Simulation summary

Q: What does r²SCAN give for the (111) face of TiNiSi-type NbOsSi?
A: The E_surf is 2.5 J/m^2.

Q: What does r²SCAN give for the (010) surface of SiSe in Pmna?
A: The E_surf is 0.0 J/m^2.

Task: estimate the r²SCAN+rVV10 result for the (100) face of Sr4GeAs4 in P-43n (remark: may be polar).
Answer: E_surf 0.7 J/m^2

Task: estimate the r²SCAN+rVV10 result for the (001) surface of Si2H2S3 in P-421c.
Answer: E_surf 0.2 J/m^2

Q: What does r²SCAN give for the (116) face of yttrium cobalt boride (YCo2B2) in I4/mmm (spin polarisation off)?
A: The E_surf is 2.3 J/m^2.

Task: estimate the RPBE result for the (0001) face of palladium boride (Pd7B3) in P63mc.
Answer: E_surf 1.2 J/m^2

Q: What does r²SCAN give for the (001) face of ZrPtZn5 intermetallic in P4/mmm?
A: The E_surf is 1.4 J/m^2.

Task: estimate the r²SCAN result for the (201) face of titanium gallium carbide (Ti6Ga2C) in P4/mmm.
Answer: E_surf 2.1 J/m^2